crystal, system, theory, Zn-S Wiberg bond order (bond to the leaving group), intrinsic atomic orbital charge on the central Zn [e], intrinsic atomic orbital charge on the leaving S [e], Zn-F Wiberg bond order (new bond)
reaction intermediate for cleavage of the Zn–S bond in Zn(OH)(H2O)2-SH (ZnS cluster model) by HF in aqueous solution, "3 further explicit waters, etchant at 1 mol/L, a path on which the metal first binds the new group; at this point: with the bond whole and a new group other than water on the metal", ωB97M-V/SMD//B3LYP-D4, 0.40, 1.48, -0.82, 0.13